Simulation summary

zinc-blende BiGa (space group F-43m), gap: HSE06, wavelength: 322, period: 100, width: 30, height: 150; r2SCAN+rVV10, with independent particles; refractive index n of the film at 322 nm: 2.75; optical constant k of the film at 322 nm: 3.70